First-principles data

At the rev-vdW-DF2//r2SCAN+rVV10 level, the etch step (*Si)SiBr3 → *SiBr + SiBr2(g) (SiBr2 leaving; once the site has reacted with 2 HBr) on Si(100)(2×1) with two H atoms per dimer (one on each Si) (simulation cell of 1.18 nm²) (remark: r2SCAN+rVV10 missed its lab check on barriers; may include the relief of strain in an etched pit; the saddle may be that of another motion) shows a reverse activation energy relative to the adsorbed products of 0.15 eV.
According to HSE06-D3(BJ)//r2SCAN+rVV10, the reaction O-Zr(NMe2)3* → O-Zr(NMe2)(NMeCH2)* + HNMe2 (hydrogen transfer between ligands; following O-H* + Zr(NMe2)4 → O-Zr(NMe2)3* + HNMe2; the grafted Zr is bonded to one O and one OH of the surface) on OH-terminated α-cristobalite SiO2(101), 4.9 single SiOH/nm² (A = 1.63 nm² per surface cell) (remark: not checked against measurements; a lower path may exist; other bonds change too) has a reverse activation energy from the adsorbed products of 1.03 eV.
At the rev-vdW-DF2//r2SCAN+rVV10 level, the etch step (*Ge)SiCl3 → *GeCl + SiCl2(g) (SiCl2 leaving; once the site has reacted with 2 HCl) on chlorine-passivated Si0.5Ge0.5(100)-2×1 surface with a single Cl bonded to every dimer atom (1.22 nm² cell, at the silicon atom that initially has bonds of 2.03, 2.03 and 2.04 Å to chlorine and 2.43 Å to germanium and loses the 2.03 and 2.43 Å bonds) (remark: r2SCAN+rVV10 missed its lab check on barriers; includes the strain of a crowded layer; may include the relief of strain in an etched pit; one random arrangement of the alloy) shows a reverse activation energy relative to the adsorbed products of 0.39 eV.